Calculated properties

Formula, Space group, Case, Functional, Calculated band gap [eV]
PdNiSn, "P21/m, #11", "(010) facet, 9.4 Å thick film", r2SCAN, 0.00